Simulation summary

## free-standing α-Ga2O3(11-20) thin film (corundum, R-3c, 4 cation layers), indexed on a 5.0 × 5.0 × 13.4 Å cell, bare
r²SCAN+rVV10 results
remark: not checked against measurements
mean cation Bader charge QB in cation layer 1 from the surface, averaged over the upper and lower faces: 1.91 e
mean cation Bader charge QB in cation layer 2 from the surface, averaged over the upper and lower faces: 1.96 e